First-principles data

polar orthorhombic ZrO$_{2}$ (Pca2₁) with N on 3.12% of anion sites, charge-compensated by vacancies on 1.56% of O sites, clamped to the polar phase's (001) plane at -2% biaxial strain, in its own lowest orientation, Zr32O61N2 cell by DFT-LDA (remark: not checked against measurements) -> energy above the polar Pca2_1 film -26.9 meV per formula unit